Simulation summary

| Formula | Space group | Functional | Result |
|---|---|---|---|
| GaNb<sub>4</sub>S<sub>8</sub> | F-43m | MS2 | local spin moment on Nb 0.00 Bohr magnetons |
| Nb<sub>3</sub>Au | Pm-3n | LDA | local spin moment on Nb 0.00 Bohr magnetons |
| NbMn2 | P63/mmc | SCAN | local spin moment on Nb 0.02 Bohr magnetons; local spin moment on Mn 2.83 Bohr magnetons |
| C15 NbCr<sub>2</sub> | Fd-3m | r²SCAN0 | local spin moment on Nb 1.62 Bohr magnetons; local spin moment on Cr 2.84 Bohr magnetons |
| C14 Laves phase NbFe<sub>2</sub> | P6<sub>3</sub>/mmc | PBE0 | local spin moment on Nb 0.70 Bohr magnetons; local spin moment on Fe 3.09 Bohr magnetons |